Computed values

According to optB88-vdW//rev-vdW-DF2, CH3CH2CH2CH3 adsorbed on Al/Cu-terminated η2-CuAl(001) (axes b < c < a) (remark: the same calculation in rev-vdW-DF2 missed its lab check on binding energies) has an adsorption free energy in the harmonic approximation at 200 °C and 10 Pa of 0.61 eV, an adsorption free energy in the harmonic approximation at 300 °C and 10 Pa of 0.83 eV and an adsorption free energy in the harmonic approximation at 400 °C and 10 Pa of 1.05 eV.

At the r²SCAN+rVV10//rev-vdW-DF2 level, SiH3CH3 adsorbed on Si-terminated hexagonal MoSi2(10-11) (remark: the same calculation in rev-vdW-DF2 missed its lab check on binding energies) shows an adsorption free energy in the harmonic approximation at 200 °C and 10 Pa of 0.72 eV, an adsorption free energy in the harmonic approximation at 300 °C and 10 Pa of 0.93 eV and an adsorption free energy in the harmonic approximation at 400 °C and 10 Pa of 1.13 eV.

At the rev-vdW-DF2 level, SiF3CH3 adsorbed on Si-terminated Mo5Si3(110) (remark: this method missed its lab check on binding energies) shows an adsorption free energy in the harmonic approximation at 200 °C and 10 Pa of 0.83 eV, an adsorption free energy in the harmonic approximation at 300 °C and 10 Pa of 1.05 eV and an adsorption free energy in the harmonic approximation at 400 °C and 10 Pa of 1.27 eV.

At the r²SCAN+rVV10//rev-vdW-DF2 level, PF3 on Rh(100) (remark: the same calculation in rev-vdW-DF2 missed its lab check on binding energies) shows an adsorption free energy in the harmonic approximation at 200 °C and 10 Pa of -1.04 eV, an adsorption free energy in the harmonic approximation at 300 °C and 10 Pa of -0.80 eV and an adsorption free energy in the harmonic approximation at 400 °C and 10 Pa of -0.55 eV.

According to RPBE//rev-vdW-DF2, AlCl3 adsorbed on Al-terminated D023-ZrAl3(110) (remark: the same calculation in rev-vdW-DF2 missed its lab check on binding energies) has an adsorption free energy in the harmonic approximation at 200 °C and 10 Pa of -0.13 eV, an adsorption free energy in the harmonic approximation at 300 °C and 10 Pa of 0.12 eV and an adsorption free energy in the harmonic approximation at 400 °C and 10 Pa of 0.37 eV.

At the optB88-vdW//rev-vdW-DF2 level, SiCl3F adsorbed on Co/Si-terminated CoSi2(110) (remark: the same calculation in rev-vdW-DF2 missed its lab check on binding energies) shows an adsorption free energy in the harmonic approximation at 200 °C and 10 Pa of 0.69 eV, an adsorption free energy in the harmonic approximation at 300 °C and 10 Pa of 0.93 eV and an adsorption free energy in the harmonic approximation at 400 °C and 10 Pa of 1.16 eV.

According to optB88-vdW//rev-vdW-DF2, Al(acac)Cl2* on Al-terminated Ni2Al3(10-11) (acac: acetylacetonate) (remark: the same calculation in rev-vdW-DF2 missed its lab check on binding energies) has an adsorption free energy in the harmonic approximation at 200 °C and 10 Pa of -1.45 eV, an adsorption free energy in the harmonic approximation at 300 °C and 10 Pa of -1.13 eV and an adsorption free energy in the harmonic approximation at 400 °C and 10 Pa of -0.82 eV.

At the optB88-vdW//rev-vdW-DF2 level, CH3F adsorbed on Si-terminated ZrSi2(021) (axes c < a < b) (remark: the same calculation in rev-vdW-DF2 missed its lab check on binding energies) shows an adsorption free energy in the harmonic approximation at 200 °C and 10 Pa of 0.72 eV, an adsorption free energy in the harmonic approximation at 300 °C and 10 Pa of 0.92 eV and an adsorption free energy in the harmonic approximation at 400 °C and 10 Pa of 1.13 eV.

At the r²SCAN+rVV10//rev-vdW-DF2 level, CH3NH2 on Al-terminated NiAl(100) (remark: the same calculation in rev-vdW-DF2 missed its lab check on binding energies) shows an adsorption free energy in the harmonic approximation at 200 °C and 10 Pa of -0.33 eV, an adsorption free energy in the harmonic approximation at 300 °C and 10 Pa of -0.09 eV and an adsorption free energy in the harmonic approximation at 400 °C and 10 Pa of 0.16 eV.

At the RPBE//rev-vdW-DF2 level, CH3OH adsorbed on Si-terminated HfSi(210) (axes b < c < a) (remark: the same calculation in rev-vdW-DF2 missed its lab check on binding energies) shows an adsorption free energy in the harmonic approximation at 200 °C and 10 Pa of 0.58 eV, an adsorption free energy in the harmonic approximation at 300 °C and 10 Pa of 0.81 eV and an adsorption free energy in the harmonic approximation at 400 °C and 10 Pa of 1.04 eV.

At the optB88-vdW//rev-vdW-DF2 level, SiF2I2 adsorbed on Ni/Si-terminated NiSi(010) (axes b < a < c) (remark: the same calculation in rev-vdW-DF2 missed its lab check on binding energies) shows an adsorption free energy in the harmonic approximation at 200 °C and 10 Pa of 0.62 eV, an adsorption free energy in the harmonic approximation at 300 °C and 10 Pa of 0.88 eV and an adsorption free energy in the harmonic approximation at 400 °C and 10 Pa of 1.13 eV.

At the rev-vdW-DF2 level, Cu(acac)2 adsorbed on Al/Cu-terminated θ-CuAl2(101) (acac: acetylacetonate) (remark: this method missed its lab check on binding energies; some starts fell apart, so it may be short-lived) shows an adsorption free energy in the harmonic approximation at 200 °C and 10 Pa of -3.01 eV, an adsorption free energy in the harmonic approximation at 300 °C and 10 Pa of -2.71 eV and an adsorption free energy in the harmonic approximation at 400 °C and 10 Pa of -2.41 eV.

At the rev-vdW-DF2 level, the Al(acac)(CH3)2/Pt(111) adsorption complex (acac: acetylacetonate) (remark: this method missed its lab check on binding energies; a bond is so stretched that an adsorbate may be little more than its pieces; some starts fell apart, so it may be short-lived) shows an adsorption free energy in the harmonic approximation at 200 °C and 10 Pa of -0.18 eV, an adsorption free energy in the harmonic approximation at 300 °C and 10 Pa of 0.15 eV and an adsorption free energy in the harmonic approximation at 400 °C and 10 Pa of 0.47 eV.

At the rev-vdW-DF2 level, C2H4 on Ir(100) (remark: this method missed its lab check on binding energies) shows an adsorption free energy in the harmonic approximation at 200 °C and 10 Pa of -0.46 eV, an adsorption free energy in the harmonic approximation at 300 °C and 10 Pa of -0.21 eV and an adsorption free energy in the harmonic approximation at 400 °C and 10 Pa of 0.04 eV.

At the optB88-vdW//rev-vdW-DF2 level, Ru(C2H5)Cp(CO)2 adsorbed on Ru(10-11) (remark: the same calculation in rev-vdW-DF2 missed its lab check on binding energies; some starts fell apart, so it may be short-lived) shows an adsorption free energy in the harmonic approximation at 400 °C and 10 Pa of -1.13 eV.

According to optB88-vdW//rev-vdW-DF2, HfN(100) slab, Hf/N-terminated, with adsorbed atomic F (remark: the same calculation in rev-vdW-DF2 missed its lab check on binding energies) has an adsorption free energy in the harmonic approximation at 200 °C and 10 Pa of -5.38 eV, an adsorption free energy in the harmonic approximation at 300 °C and 10 Pa of -5.17 eV and an adsorption free energy in the harmonic approximation at 400 °C and 10 Pa of -4.96 eV.

At the r²SCAN+rVV10//rev-vdW-DF2 level, Al(C2H5)2Cl on Al-terminated Al3Ti(110) (remark: the same calculation in rev-vdW-DF2 missed its lab check on binding energies; some starts fell apart, so it may be short-lived) shows an adsorption free energy in the harmonic approximation at 200 °C and 10 Pa of -0.01 eV and an adsorption free energy in the harmonic approximation at 300 °C and 10 Pa of 0.26 eV.

According to r²SCAN+rVV10//rev-vdW-DF2, Mo(C6H6)2 on Si-terminated Mo3Si(110) (remark: the same calculation in rev-vdW-DF2 missed its lab check on binding energies) has an adsorption free energy in the harmonic approximation at 200 °C and 10 Pa of 0.18 eV.

According to rev-vdW-DF2, PH3* on Al/Ru-terminated RuAl(110) (remark: this method missed its lab check on binding energies; some starts fell apart, so it may be short-lived) has an adsorption free energy in the harmonic approximation at 200 °C and 10 Pa of -0.57 eV, an adsorption free energy in the harmonic approximation at 300 °C and 10 Pa of -0.35 eV and an adsorption free energy in the harmonic approximation at 400 °C and 10 Pa of -0.13 eV.

At the r²SCAN+rVV10//rev-vdW-DF2 level, CH2CCHCCH on a ScSi(010) surface terminated by both Sc and Si atoms (indexed with c < a < b) (remark: the same calculation in rev-vdW-DF2 missed its lab check on binding energies) shows an adsorption free energy in the harmonic approximation at 200 °C and 10 Pa of -2.34 eV, an adsorption free energy in the harmonic approximation at 300 °C and 10 Pa of -2.03 eV and an adsorption free energy in the harmonic approximation at 400 °C and 10 Pa of -1.72 eV.